DFT results

Task: estimate the mBJ result for Sn substituting for Zn in MgCdZn2O4 (Amm2) (1 in 8).
Answer: calculated maximum bandgap in the neighbourhood of the Fermi energy 2.205 eV and calculated E$_{LUMO}$ − E$_{HOMO}$ 2.205 eV

Task: estimate the HSE06 result for the point defect Ag$_\text{Cd}$ in chalcopyrite CdGeAs$_2$ (I-42d) (on 1 of 10 sublattice sites).
Answer: calculated maximum bandgap in the neighbourhood of the Fermi energy 0.316 eV and calculated E$_{LUMO}$ − E$_{HOMO}$ 0.000 eV
Measurements on undoped CdGeAs2 (I-42d) find a band gap of 0.53 eV.

Task: estimate the HSE06 result for the point defect Bi$_\text{Se}$ (site 1 of 3) in Cd$_3$Mg$_2$Se$_5$ (I-4m2) (on 1 of 25 sublattice sites).
Answer: calculated maximum bandgap in the neighbourhood of the Fermi energy 1.124 eV, calculated E$_{LUMO}$ − E$_{HOMO}$ 0.000 eV, net magnetic moment of the simulation cell (spin only) 1 Bohr magnetons and maximum local spin moment 0.307 Bohr magnetons

Task: estimate the HSE06 result for ZnCdLa$_2$As$_2$O$_2$ (P-4m2).
Answer: calculated maximum bandgap in the neighbourhood of the Fermi energy 1.712 eV and calculated E$_{LUMO}$ − E$_{HOMO}$ 1.712 eV